DFT results

At the DFT-HSE06 level, the yttrium–vacancy complex (Y$_{Zr}$–Va$_{O}$) in Hf1 O4 Zr1 (space group Pc) (O position, neighbour shell 1 Hf + 2 Zr averaging 2.11 Å, spin moment 0 μB at q = +1, 1 μB at q = 0) (remark: such energies were too low in their lab check) shows a vertical photoluminescence energy for electron capture at charge +1 of 0.55 eV and an E$_{abs}$ for electron photoemission to the conduction band from q = 0 (vertical) of 2.89 eV. At the HISS level, a zinc atom occupying a silicon lattice site in 4H-SiC (space group P6$_{3}$mc) (Si h site, spin polarization 2 μB at q=0, 1 μB at q=-1, metastable at q=0 and q=-1) (remark: the spin is unsure; such values missed their lab check) shows a vertical photoluminescence energy for electron capture at charge 0 of 2.31 eV, an E$_{abs}$ for electron photoemission to the conduction band from q = -1 (vertical) of 3.15 eV, a vertical emission energy for radiative hole capture at charge state -1 of 0.53 eV and a vertical excitation energy from the VBM to the defect level, initial charge state 0 of 1.37 eV. At the DFT-HSE06 level, C on O's site in monoclinic ZrO2 (space group P21/c) (on the O site with 4 Zr neighbours at a mean 2.21 Å, net spin 0 μB at charge 0 and 1 μB at charge -1, in a metastable form at charge 0) (remark: one charge is never the lowest (negative U); a lower electronic state was found; the host also self-traps holes; such energies were too low in their lab check) shows a vertical emission energy for radiative hole capture at charge state -1 of 0.86 eV. According to HISS, a zinc atom occupying a gallium lattice site in beta-Ga$_{2}$O$_{3}$ (space group C2/m) (Ga site with 4 O ligands, mean bond length 1.84 Å, net spin moment 2 μB when the charge is +1 and 1 μB when it is 0, metastable geometry at charge 0) (remark: such values missed their lab check) has a vertical photoluminescence energy for electron capture at charge +1 of 2.66 eV.